Computed values

RPBE ΔSCF on r2SCAN+rVV10 geometries gives a surface Ru atom (bonded to 9 Ru, and to 2 C of the adsorbate; 0.2 Å above the adsorbate-free surface's top heavy atom) beside intact adsorbed CoCp(CO)2 on pristine ruthenium (0001) substrate (θ = 0.99 nm⁻²) (remark: its lab check passed, but had no case like this; at best metastable, as a reacted form is lower) an EB(Ru 3d5/2) (EF = 0, calibrated to one experimental line) of 279.75 eV and a binding energy offset of the ruthenium 3d5/2 photoemission peak from the substrate's own peak of -0.25 eV.
r2SCAN + spin-orbit coupling + a Boltzmann size-effect model gives Ni2LaSi (space group R-3m, No. 166) (grain-boundary-free, perfectly rough surfaces (p = 0), orientationally averaged) (remark: not checked against measurements; its bulk resistivity comes from a calculation that missed its lab check) a 295 K resistivity of a square nanowire, 5 nm × 5 nm cross-section of 56.2 uOhm cm, a 295 K resistivity of a square nanowire, 10 nm × 10 nm cross-section of 39.5 uOhm cm, a 295 K resistivity of a square nanowire, 20 nm × 20 nm cross-section of 31.2 uOhm cm and a 295 K resistivity of a square nanowire, 50 nm × 50 nm cross-section of 26.4 uOhm cm.
rev-vdW-DF2 gives B_Ti in TiSi2(131) (C54 phase, Si/Ti termination, site depth 0.6 Å) (cell edges a₀ < b₀ < c₀, B sits off the site in the optimized structure) (remark: metastable, as a structure with a displaced host atom lies over 1 eV lower) a signed vertical distance of B above the clean slab's top atoms of -1.55 Å, a B displacement from the ideal lattice site of 1.06 Å, a B–Si nearest-neighbour distance of 2.05 Å, a B–Ti nearest-neighbour distance of 2.37 Å, an atoms-in-molecules (AIM) charge of boron of -1.20 e and a maximum displacement of the host atoms of 0.61 Å.
r2SCAN+rVV10 predicts that AlMe3 adsorbed on bare Rh(111) (coverage 1.01 per nm², intact) has a surface preparation energy (distortion to the adsorption geometry) of 0.35 eV, an adsorbate deformation energy of 3.35 eV, an adsorbate-slab interaction energy, excluding deformation energies of -6.31 eV and a dispersion component of the adsorption energy from the nonlocal correlation functional of -0.58 eV.
HSE06-D3(BJ)//r2SCAN+rVV10 predicts that the reaction SiH3Cl(g) → SiH2Cl* + H* (dissociative adsorption) at neighbouring atoms of two dimers in one row (bare Ge and bare Ge) on clean Si(001)-2x1 (2.36 nm² slab cell) (remark: r2SCAN+rVV10 missed its lab check on barriers; a state with two lone dangling bonds may have a lower, spin-polarized form) has an Ea from the adsorbed state of 0.57 eV, a TS energy vs. separated reactants of 0.03 eV, an activation energy for the back reaction of 1.63 eV and an Ea,overall (largest energy increase from any state to a later one) of 0.57 eV.
r2SCAN ΔSCF on r2SCAN+rVV10 geometries predicts that a Hf atom (bonded to 4 Cl, and to 2 N of the surface) of intact adsorbed HfCl4 on (10-10) surface of β-Si3N4 with NH2 and NH coverages of 4.5 and 4.5 nm⁻² (θ = 0.76 nm⁻²) (remark: its lab check passed, but had no case like this; its calibration, in a metal, may not carry over; less sure for a transition metal in a compound) has a Hf 4f7/2 BE (vs. E_vac of the adsorbate-free surface, one-point calibration to experiment) of 21.13 eV.
HSE06 on r2SCAN geometries predicts that an In atom (neighbours O at 2.04, 2.09, 2.09 and 2.60 Å; nearest metal Ga at 3.20 Å; 1.72 Å from the defect) at an O vacancy (charge +1; the missing O was bonded to 2 In and 1 Ga; nearest metals In at 1.7 Å, Ga at 1.9 Å, In at 2.3 Å, Ga at 3.7 Å and Ga at 3.7 Å) in non-crystalline InGaZnO4 (remark: a learned potential made the glass; this form is never the stable one in HSE06) has a s-channel spin population in the atom's projector augmented-wave sphere of 0.041 electrons, a l = 1 projected spin population in the atom's PAW augmentation sphere of 0.055 electrons and a d contribution to the atomic spin moment inside the PAW sphere of 0.013 electrons.
DD-r2SCAN gives a P dopant on a Si site in hafnon (HfSiO4) (N↑ − N↓ equivalent to 1 μB at q = -4 and 0 μB at q = -5) (remark: it has rearranged away from the named sites; one charge is never the lowest (negative U); an unsure charge correction; such values missed their lab check) a ΔE_rel at q = -4, initial geometry q = -5 of 2.01 eV and a ΔE_rel at q = -5, initial geometry q = -4 of 1.99 eV.
DFT (PBEsol) gives a stack of orthorhombic Hf0.5Zr0.5O2 between TiN(111) electrodes with 5.6 more O per nm² (interface (1)) (remark: one small model of the interface; the same calculation in HSE06 failed its lab check) a barrier for electron emission from the metal Fermi level to the oxide conduction band edge of 0.09 eV.
DFT (PBEsol) predicts that interfacial P in the Rh(111)/Al2O3(0001) coincidence interface (alpha polymorph of Al2O3, Al-terminated) (1 solute per 0.75 nm², 3:1 surface unit cell match, twist angle 30°, Al2O3 strain -2.2% and -2.2%) (remark: not checked against measurements; an idealized interface, with no sites tried inside the Al2O3; the cell's two interfaces act on each other across the thin layer) has a lowest segregation energy, referenced to a substitutional site in bulk Rh (negative values favour segregation) of -0.88 eV.
transition-state theory on PBEsol with r2SCAN+rVV10's prefactor predicts that a single Al adatom on Al(111) with 1.5% in-plane biaxial tension (remark: not checked against measurements; only a scale, as the barrier is under 3 kT) has a surface-diffusion hop rate per path, lowest-barrier direction, 25 °C of 8.3e+11 s⁻¹, a surface-diffusion hop rate per path, lowest-barrier direction, 100 °C of 1.1e+12 s⁻¹, a surface-diffusion hop rate per path, lowest-barrier direction, 250 °C of 1.6e+12 s⁻¹ and a surface-diffusion hop rate per path, lowest-barrier direction, 400 °C of 1.9e+12 s⁻¹.
RPBE ΔSCF on r2SCAN+rVV10 geometries gives a surface Ti atom (bonded to 5 N, and to F of the adsorbate; level with the adsorbate-free surface's top heavy atom; one of 4 alike) beside the adsorbed product of the step MoF6 → MoF5* + F* on pristine TiN(100) (θ = 0.86 nm⁻²) (remark: its lab check passed, but had no case like this; the program warned about the relaxation's electronic state; may be in another magnetic state; the product may have lower forms; may include a change of magnetic state) a binding energy offset of the titanium 2p3/2 photoemission peak from the substrate's own peak of -0.30 eV.
RPBE predicts that a threefold-coordinated Si atom with one dangling bond and three Si neighbours, near the interface between Si2N2O and Si(001) (1.0 Å into the Si from interface 2, total charge 0, reaction: Si-H → bare Si + H on a nearby anion) (remark: one path at one site in one model; the same calculation in HSE06 missed its lab check) has an ETS − EIS of 2.47 eV, a barrier height for the reverse reaction of 1.31 eV and an energy of reaction (final minus initial state) of 1.16 eV.
rev-vdW-DF2 gives the splitting of adsorbed SiBrI3 into adsorbed SiI3 and one bromine adatom on the silicon-terminated (210) face of TiSi (axis lengths b < c < a) (remark: not checked against measurements; an adsorbate has partly split) a reaction energy relative to isolated adsorbed species, without coadsorbate interactions of -0.68 eV.
ωB97M-V//ωB97X-D3(BJ) predicts that the gas-phase reaction MoOF4 + SiF(OH)(OSiH3)2 → MoO(OSiF(OSiH3)2)F3 + HF (second reactant: a molecular model of a silanol beside a fluoride; surface modeled: silica) (remark: not checked against measurements; the new group bends back onto the metal, which a surface may not allow) has a 298 K reaction enthalpy of -3.3 kJ mol⁻¹, a reaction Gibbs energy ΔrG at 100 °C and 1 bar of 21.0 kJ mol⁻¹, a reaction Gibbs energy ΔrG at 200 °C and 1 bar of 27.0 kJ mol⁻¹, a reaction Gibbs energy ΔrG at 300 °C and 1 bar of 32.8 kJ mol⁻¹ and a reaction Gibbs energy ΔrG at 400 °C and 1 bar of 38.5 kJ mol⁻¹.
r2SCAN+rVV10 gives Zr/Mo(110) (single adatom) an adatom–Mo bond length (shortest) at the lowest-barrier diffusion transition state of 2.55 Å, a saddle-point height over the outermost atom of the clean surface, lowest-energy hopping path of 2.07 Å, a q_Bader at the saddle point of the easiest hop of 0.83 e and an abs(ms) of the adatom from Hirshfeld partitioning, saddle point of the lowest-barrier hop of 0.30 μB.
rev-vdW-DF2 on r2SCAN+rVV10 geometries gives the reaction Hf-O + HF → Hf-F + H-O of one molecule with one Hf-O bond in glassy Hf2Si2O5N2 (minimum from a search over such bonds) (remark: the same calculation in r2SCAN+rVV10 missed its lab check on reaction energies; a learned potential made the glass; the search is unsure in glasses with a metal; the attacked bond doesn't fully break) an energy change on reaction, starting from the free gas and the gas-free glass (negative when favoured) of -2.45 eV.
r2SCAN+rVV10 predicts that Ba-doped tetragonal (P42/nmc) Hf0.5Zr0.5O2 with Ba on 3.12% of cation sites and compensating vacancies on 1.56% of O sites (epitaxially strained to the (111) plane of the polar phase at -2% biaxial strain, in its own lowest-energy orientation, single Zr16Hf15BaO63 SQS) (remark: not checked against measurements; the tetragonal cell is distorted, and is tetragonal only on average) has a shortest axis of the pseudocubic unit cell of 5.107 Å, an intermediate edge length of the pseudocubic cell of 5.119 Å and a pseudocubic long-axis length of 5.186 Å.
r2SCAN+rVV10//rev-vdW-DF2 gives the reaction CH3NHCH2* → CH3NHCH* + H* on Si-terminated CoSi2(111) (remark: the same calculation in rev-vdW-DF2 missed its lab check) an activation barrier relative to the adsorbed reactant of 0.59 eV.
HSE06 hybrid DFT predicts that interstitial Ir in corundum (Al2O3) (net magnetization 1 μB (q = 0), 0 μB (q = -1), metastable geometry for q = 0) (remark: one charge is never the lowest (negative U); such values missed their lab check) has a spectral width of the emission at T = 0 K (e⁻ capture, initial q = 0) of 0.56 eV and a full width at half maximum of the emission band at 0 K for hole capture at charge -1 of 0.60 eV.
PBEsol ΔSCF on r2SCAN+rVV10 geometries predicts that a Si atom (in FSi; bonded to F, and to Ni and 2 Si of the surface) of reacted SiF2 (split into FSi (on Ni and Si) and F (on Si)) on pristine NiSi(010) in the Pnma setting with b as the smallest lattice parameter (θ = 0.89 nm⁻²) (remark: its lab check passed, but had no case like this; the thin slab distorts; the surface is metastable, as it has a lower form; other products may be lower) has an EB(Si 2p3/2) (EF = 0, calibrated to one experimental line) of 100.10 eV and a binding energy offset of the silicon 2p3/2 photoemission peak from the substrate's own peak of 0.33 eV.
ωB97X-D3(BJ) gives the gas-phase ligand-exchange reaction TaBr5 + BH3 → TaHBr4 + BH2Br a ΔrS(298 K, 1 bar) of 29.3 J/(mol K) and a zero-point energy correction to the reaction enthalpy of 3.7 kJ mol⁻¹.
PBE0-D3(BJ) predicts that the gas-phase reaction V(OiPr)4 → V(OH)(OiPr)3 + propene has a magnitude of the imaginary frequency at the transition state of 1475 cm^-1, an internuclear distance of the partially broken C-H bond in the activated complex of 1.259 Å, an internuclear distance of the partially broken O-C bond in the activated complex of 2.209 Å and a length of the incipient O-H bond at the first-order saddle point of 1.435 Å.
transition-state theory on ωB97M-V//r2SCAN+rVV10 gives MoCl5 adsorbed on hydroxylated monoclinic ZrO2(-111), with 4.5 bridging OH per nm² (1.33 nm² cell) (remark: not checked against measurements; includes a rearrangement of the surface) an Arrhenius activation energy of molecular desorption at 250 °C of 3.52 eV, a log10 of the first-order rate constant for molecular desorption in s⁻¹ at 150 °C of -24.1, a log10 of the first-order rate constant for molecular desorption in s⁻¹ at 250 °C of -16.1, a log10 of the first-order rate constant for molecular desorption in s⁻¹ at 350 °C of -10.6 and a log10 of the first-order rate constant for molecular desorption in s⁻¹ at 450 °C of -6.7.